Computed values

crystal; space group; observed; theory; result
In6K2NaSc9Se18; No. 63; -; r²SCAN; "D_calc 4.75 g/cc; E_compound − E_competing phases 33 meV per atom; cohesion energy 4.27 eV per atom"
Ni4GaSi7; Cm; -; r²SCAN; "D_calc 5.42 g/cc; E_compound − E_competing phases 73 meV per atom; cohesion energy 4.82 eV per atom; electronic density of states at the Fermi level N(EF) 0.20 per eV per atom"
As5Ca2CsCu9; No. 187; -; r²SCAN; "D_calc 6.30 g/cc; E_compound − E_competing phases 9 meV per atom; cohesion energy 3.62 eV per atom; electronic density of states at the Fermi level N(EF) 0.13 per eV per atom"
Ba4O5Ru; No. 71; -; SCAN; "D_calc 6.36 g/cc; electronic density of states at the Fermi level N(EF) 0.17 per eV per atom"
CuO2Y; No. 139; -; r²SCAN+U; "D_calc 4.80 g/cc; E_compound − E_competing phases 291 meV per atom"
Ba4PdSe3; No. 221; -; r²SCAN+rVV10; "D_calc 5.22 g/cc; cohesion energy 4.56 eV per atom"
Au3Pd2Pt4; No. 71; -; r²SCAN; "D_calc 18.37 g/cc; E_compound − E_competing phases 32 meV per atom; cohesion energy 4.58 eV per atom; electronic density of states at the Fermi level N(EF) 1.09 per eV per atom"
Mo12O47SeTiZr5; No. 1; -; r²SCAN+rVV10; "D_calc 4.04 g/cc; E_compound − E_competing phases 50 meV per atom; cohesion energy 6.16 eV per atom"
Br4O3Rb6Sn2; No. 164; -; r²SCAN+rVV10; "D_calc 4.22 g/cc; E_compound − E_competing phases 9 meV per atom; cohesion energy 3.56 eV per atom"
Ge3Ni3O12V2; No. 12; -; r²SCAN+U; "D_calc 5.50 g/cc; E_compound − E_competing phases 23 meV per atom"
AgNb3Se6; No. 36; -; r²SCAN; "D_calc 6.01 g/cc; E_compound − E_competing phases 19 meV per atom; cohesion energy 4.62 eV per atom; electronic density of states at the Fermi level N(EF) 0.42 per eV per atom"
V2O5·3H2O; P1; V2O5(H2O)3 (navajoite): density = 2.56 g/cm³; r²SCAN+rVV10; "D_calc 2.51 g/cc; cohesion energy 4.57 eV per atom"
scheelite-type F4SrZn; -; -; r²SCAN; "D_calc 4.41 g/cc; E_compound − E_competing phases 18 meV per atom; cohesion energy 4.51 eV per atom"
Cu4GaO8Sc3; No. 194; -; r²SCAN; "D_calc 4.96 g/cc; cohesion energy 5.62 eV per atom"
lonsdaleite Si; -; Si (Fd-3m): density = 2.34 g/cm³ (approximate), cohesive energy = 4.73 eV per atom (heat of atomization); r²SCAN; "D_calc 2.32 g/cc; E_compound − E_competing phases 13 meV per atom; cohesion energy 4.66 eV per atom"
Os4ZnAl6Si; P1; -; r²SCAN; "D_calc 10.32 g/cc; cohesion energy 5.53 eV per atom"
BaCuGe; P63/mmc; -; PBEsol; "D_calc 6.06 g/cc; electronic density of states at the Fermi level N(EF) 0.76 per eV per atom"
W10Hg3Si16; I4/mmm; -; r²SCAN+rVV10; "D_calc 11.39 g/cc; E_compound − E_competing phases 92 meV per atom; cohesion energy 5.82 eV per atom; electronic density of states at the Fermi level N(EF) 0.27 per eV per atom"
O7Sr2Ta2; No. 63; -; r²SCAN+rVV10; "D_calc 7.07 g/cc; E_compound − E_competing phases -3 meV per atom; cohesion energy 7.06 eV per atom"
CaMgS2; Pmma; -; r²SCAN; "D_calc 2.63 g/cc; E_compound − E_competing phases 32 meV per atom; cohesion energy 4.46 eV per atom"
AgO2Y; No. 166; -; r²SCAN; "D_calc 5.76 g/cc; E_compound − E_competing phases -6 meV per atom; cohesion energy 5.65 eV per atom"
orthorhombic BaCl2; No. 62; density = 3.856 g/cm³ (297 K), cohesive energy = 305.5 kcal/mol (experimental atomization energy per formula unit); r²SCAN+rVV10; "D_calc 3.99 g/cc; E_compound − E_competing phases -2892 meV per atom; cohesion energy 4.65 eV per atom"
HgLi2O4Si; No. 31; -; r²SCAN; "D_calc 5.70 g/cc; E_compound − E_competing phases 13 meV per atom; cohesion energy 4.59 eV per atom"
CuAl2-type BCr2; -; density = 6.53 g/cm³ (tetragonal); r²SCAN; "D_calc 6.88 g/cc; E_compound − E_competing phases 63 meV per atom; cohesion energy 4.59 eV per atom; electronic density of states at the Fermi level N(EF) 0.71 per eV per atom"
As2InTe2Y3; No. 156; -; r²SCAN; "D_calc 5.66 g/cc; E_compound − E_competing phases 36 meV per atom; cohesion energy 4.59 eV per atom; electronic density of states at the Fermi level N(EF) 0.09 per eV per atom"
Cu2FeNiS4; No. 111; -; r²SCAN; "D_calc 4.40 g/cc; E_compound − E_competing phases 20 meV per atom; cohesion energy 4.06 eV per atom"
AgBa2O5Ta; No. 123; -; r²SCAN; "D_calc 7.37 g/cc; E_compound − E_competing phases 44 meV per atom; cohesion energy 5.92 eV per atom"
AsMgRb; No. 129; -; r²SCAN+rVV10; "D_calc 3.63 g/cc; E_compound − E_competing phases -118 meV per atom; cohesion energy 2.74 eV per atom"
SeTe3W2; No. 6; -; r²SCAN+rVV10; "D_calc 9.00 g/cc; E_compound − E_competing phases 17 meV per atom; cohesion energy 4.72 eV per atom; electronic density of states at the Fermi level N(EF) 0.17 per eV per atom"
La2Os3Zn; No. 194; -; r²SCAN; "D_calc 13.09 g/cc; cohesion energy 5.68 eV per atom; electronic density of states at the Fermi level N(EF) 0.824 per eV per atom"
In8SbP7; F-43m; -; r²SCAN+rVV10; "D_calc 4.92 g/cc; E_compound − E_competing phases 28 meV per atom; cohesion energy 3.35 eV per atom"
Sc2BiSb; P4/mmm; -; r²SCAN; "D_calc 6.64 g/cc; E_compound − E_competing phases 14 meV per atom; cohesion energy 4.20 eV per atom; electronic density of states at the Fermi level N(EF) 0.16 per eV per atom"